crystal & space group & case & method & remark & result \\
\hline
amorphous Si$_3$N$_4$ with 4.3 NH$_2$ and 4.3 NH per 100 Å² of surface & - & reaction Hhfac → hfac* + H* (by O-H scission, opening one of the surface's Si-N bonds; Hhfac = hexafluoroacetylacetone (enol)), 1.16 nm² cell & HSE06-D3(BJ)//r2SCAN+rVV10 & r2SCAN+rVV10 missed its lab check on barriers; its edge-sharing tetrahedra may be unusually reactive; one patch of a glass that a learned potential made; the slab has a lower form & E$_a$ from the adsorbed state 0.19 eV; apparent barrier (transition state vs. separated reactants) -0.57 eV; largest step barrier relative to a minimum on the path 0.51 eV \\
SrTiO$_3$ perovskite with 2 Nb on Ti sites and 1 strontium vacancy per 8 f.u. & - & lowest arrangement found, stress-free, space group P2 & DFT (PBEsol) & not checked against measurements & computed band gap 1.9 eV \\
Ru(0001) with one hcp-bound O atom per four top-layer Ru atoms (2×2 periodicity) & - & Ta atom (bonded to 5 N) of intact adsorbed Ta(NMe2)5, coverage 0.99 per nm² & PBEsol ΔSCF on r2SCAN+rVV10 geometries & its lab check passed, but had no case like this; its calibration, in a metal, may not carry over; less sure for a transition metal in a compound & BE(Ta 4f7/2) relative to the Fermi edge with single-line experimental calibration 24.03 eV \\
fluorinated monoclinic HfO$_2$(-111) surface (18.3 F/nm²) & - & C atom (bonded to 3 H and Si; one of 3 alike) of intact adsorbed SiMe3Cl, coverage 0.76 per nm² & r2SCAN ΔSCF on r2SCAN+rVV10 geometries & not checked against measurements; the surface is metastable, as it has a lower form; a bond of the surface opens & ΔBE(C 1s) vs. C bonded to 3 H and 1 Si in Me3SiCl(g) 0.82 eV; initial-state part of the C 1s shift (relative to C bonded to 3 H and Si in gaseous SiMe3Cl) 1.69 eV; final-state (screening) part of the C 1s shift (relative to C bonded to 3 H and Si in gaseous SiMe3Cl) -0.87 eV \\
amorphous InGaZnO$_4$ (a-InGaZnO$_4$) & - & In atom (bonded to 6 O; 2.59 Å from the defect) at interstitial H (charge +1; as a hydroxyl; nearest metals Zn at 2.2 Å, In at 2.5 Å, In at 2.6 Å, Ga at 2.6 Å and In at 2.7 Å) & r2SCAN meta-GGA & such values missed their lab check, which had only other elements; a learned potential made the glass & ¹¹⁵In quadrupolar coupling constant C_Q -151 MHz; quadrupolar asymmetry parameter η$_Q$ 0.73 \\
amorphous In-Ga-Zn oxide (In:Ga:Zn = 3:1:2) & - & Zn atom (neighbours O at 1.90, 1.93, 1.98 and 2.00 Å; nearest metal In at 2.74 Å; 3.99 Å from the defect) at interstitial H (charge +1; as a hydroxyl; nearest metals In at 2.6 Å, In at 2.6 Å, In at 2.7 Å, Ga at 2.8 Å and Ga at 2.9 Å) & r2SCAN meta-GGA & not checked against measurements; a learned potential made the glass; without the cell's charged background, about 0.2 eV higher per unit of positive charge; with the core hole its sign may differ & initial-state Zn 1s core-level binding energy shift relative to the Zn average in the defect-free film -0.40 eV; initial-state contribution to the Zn 1s binding energy shift, referenced to the same atom with no defect present 0.30 eV \\
the Σ51 (551)[1-10] symmetric tilt grain boundary in rock-salt HfN & - & - & LAK + Landauer transport & the same calculation in r2SCAN missed its lab check on pure metals' clean boundaries; a lower structure may exist & resistance–area product (RA) 0.851 fΩ m²; mean electron reflection probability 49.4 %; Landauer conductance divided by cross-sectional area 0.5808 ×10¹⁵ S/m² \\
fluorinated beta-Ga$_2$O$_3$(010), 11.6 F/nm² & - & ligand transfer F* + NbCl5 → Cl* + NbFCl4, which hands Cl to a top Ga atom (originally bonded to 3 F and 2 O), 1.37 nm² cell & RPBE//r2SCAN+rVV10 & not checked against measurements; the surface is metastable, as it has a lower form & adsorption energy E$_{ads}$ prior to reaction, with negative values for exothermic adsorption -0.22 eV; reaction energy before product desorption, relative to the separated reactants 0.37 eV \\
wurtzite AlN & - & Ta$_{Al}$ defect & r2SCAN with HSE06 band edges & - & maximum stable charge state 2 e; minimum stable charge state -1 e \\
C$_2$H$_6$ adsorbed on clean cubic TaN(100) (distorted) & - & coverage 0.65 per nm², intact & r2SCAN+rVV10 & the thin slab distorts; the surface is metastable, as it has a lower form & surface distortion energy 0.01 eV; adsorbate preparation energy 0.01 eV; interaction energy between the deformed adsorbate and the deformed surface -0.38 eV; nonlocal vdW term of the adsorption energy -0.23 eV \\
4H-CSi & - & (As$_{Si}$–H$_{i}$) defect complex, 4H polytype, charge +1, spin 1/2, on the quasi-cubic site of Si, about Cs symmetry, nucleus: Si with 4 C at 1.87 to 1.89 Å, 3.04 Å from the atom with the most spin, mean of 2 alike & PBEsol on HSE06 geometries & this charge is never the stable one; the isotropic part lacks core polarization & Fermi-contact hyperfine coupling a for silicon-29 -21.6 MHz; A$_{dip}$(²⁹Si) (A∥ = A$_{iso}$ + 2A_dip) -2.11 MHz \\
gaseous FeCl2(CO)4 & - & name: tetracarbonyldichloroiron & ωB97M-V without VV10//ωB97X-D3(BJ) & not checked against measurements & static isotropic electronic polarizability α$_{iso}$ 16.5 Å³ \\
gaseous InHMeCl⁻ & - & doublet, anion of: chlorohydrido(methyl)indium & ωB97X-D3(BJ) & - & Hirshfeld partial charge on indium 0.04 e; Hirshfeld charge q of the H atom bonded only to the central In -0.22 e; Hirshfeld charge of the methyl ligand -0.33 e; Hirshfeld partial charge on chlorine -0.49 e; In Hirshfeld spin population 0.75; Hirshfeld spin population of the monatomic H ligand on the central In 0.09 \\
the Ta vacancy on Si-terminated C40 TaSi2(10-12) & - & ideal cut, lowest-energy termination & RPBE & the same calculation in r2SCAN missed its lab check on pure metals' adatoms; a lower path may exist; uses lower magnetic states in which it wasn't relaxed; this ideal face wouldn't be stable in equilibrium & migration energy E$_m$ for motion along [010] 3.38 eV; activation energy for diffusion along [010] (formation + migration), stoichiometric crystal at 300 °C 4.55 eV \\
gas-phase F⁺ formation via e⁻ + CuF → Cu + F⁺ + 2e⁻ & - & - & CCSD(T)//ωB97X-D3(BJ) & not checked against measurements & thermochemical reaction threshold ΔE(0 K) 21.58 eV \\
a-In-Ga-O (cation ratio In:Ga = 3:1) & - & In atom (bonded to 6 O; to 5 O without the defect; 2.67 Å from the defect) at interstitial H (charge +1; as a hydroxyl; nearest metals In at 2.6 Å, In at 2.7 Å, In at 2.8 Å, In at 2.9 Å and In at 3.0 Å) & HSE06 on r2SCAN geometries & such values missed their lab check, which had only other elements; a learned potential made the glass; includes a lasting rearrangement of the glass & ¹¹⁵In quadrupolar coupling constant C_Q -195 MHz \\
amorphous indium gallium zinc oxide with an atomic ratio of In:Ga:Zn = 4:1:1 & - & In atom (bonded to 6 O; 3.94 Å from the defect) at an O vacancy (charge 0; the missing O was bonded to 3 In and 1 Zn; nearest metals Zn at 1.9 Å, In at 2.0 Å, In at 2.1 Å, In at 2.3 Å and In at 3.7 Å) & r2SCAN meta-GGA & such values missed their lab check, which had only other elements; a learned potential made the glass; it may ionize in a larger cell & ¹¹⁵In quadrupolar coupling constant C_Q -293 MHz; quadrupolar asymmetry parameter η$_Q$ 0.83 \\
the gas-phase dissociation AsCl2(SMe) → AsCl(SMe) + Cl & - & - & B2GP-PLYP-D3(BJ)//ωB97X-D3(BJ) & not checked against measurements & dissociation energy at 0 K 3.15 eV \\
aqueous cleavage of the Si-Si bond of SiH3-SiH3 (a cluster model of silicon) by water (helped by NH3) & - & 3 further explicit waters, etchant at 1 mol/L, associative path & r2SCAN-D4/SMD//B3LYP-D4 & this method missed its lab check; the change with temperature is unreliable & log10 of the reaction rate per bond in 1/s from the Eyring equation at 80 °C with 1 M etchant -0.8 \\
polar orthorhombic (Pca21) HfO2 with La on 6.25% of the cation sites, Sc on 6.25% of the cation sites and compensating vacancies on 3.12% of the O sites & - & stress-free, one quasi-random Hf28La2Sc2O62 cell, uniform polarization reversal with oxygen crossing the cation planes, through Pbcm & r2SCAN meta-GGA & not checked against measurements & polarization reversal barrier 153.5 meV per formula unit; energy of the switched state referenced to the as-built state, dopants staying on the same sites -4.3 meV per formula unit; spontaneous polarisation along c, taken as half the switched charge 67.1 μC/cm² \\
thermal ALD of TiAl on Al-terminated γ-TiAl(110) from Ti(N(CH3)2)2Cl2, then Al(CH3)2Cl, then H2 & - & doses: 10 Pa for 2 s then 100 Pa for 10 s then 100 Pa for 10 s, with 5 s purges & a mean-field microkinetic model on rev-vdW-DF2 (worse than guessing on published processes) & this model missed its lab check; growth from the precursor alone may be false; the model has no sink for the precursor's carbon, so any that stays limits growth; saturation is unsure, as dense layers rebuild the surface; no growth of TiAl, with solid TiC favoured; that may be false, as this functional puts deposition too far uphill & net growth per cycle of aluminum at a deposition temperature of 100 °C 0.00 atoms/nm²; net growth per cycle of titanium at a deposition temperature of 100 °C 0.00 atoms/nm²; net growth per cycle of aluminum at a deposition temperature of 200 °C 0.00 atoms/nm²; net growth per cycle of titanium at a deposition temperature of 200 °C 0.00 atoms/nm² \\
HfZrO4 & Pc & interstitial As, an ordered alloy, in the lowest form on its migration path & r2SCAN meta-GGA & a rival form or path lies close; not checked against measurements & relaxation volume in charge state -1 with the Fermi level at the valence band maximum 23.1 Å³; defect relaxation volume in charge state -1 at E$_F$ = E$_{CBM}$ 21.0 Å³ \\
wurtzite BeO & P63mc & vacancy of Be next to interstitial H, charge -1, atom: O with 1 H at 1.00 Å and 3 Be at 1.68 Å, 1.0 Å from the defect & r2SCAN ΔSCF & such values missed their lab check & O 1s XPS chemical shift relative to the defect-free host 0.89 eV; initial-state contribution to the O 1s core-level shift relative to the perfect crystal 0.66 eV; final-state relaxation contribution to the O 1s BE shift from the perfect-lattice value 0.23 eV \\
amorphous In-Zn oxide (In:Zn = 1:3) & - & O atom (bonded to 2 In and 2 Zn; 2.84 Å from the defect) at interstitial H (charge +1; as a hydroxyl; nearest metals Zn at 2.1 Å, Zn at 2.4 Å, In at 2.6 Å, In at 2.7 Å and Zn at 2.7 Å) & r2SCAN meta-GGA & such values missed their lab check; a learned potential made the glass; includes a lasting rearrangement of the glass; the sign means little, as η is near 1 & ¹⁷O quadrupolar coupling constant C_Q 1.44 MHz; quadrupolar asymmetry parameter η$_Q$ 0.90 \\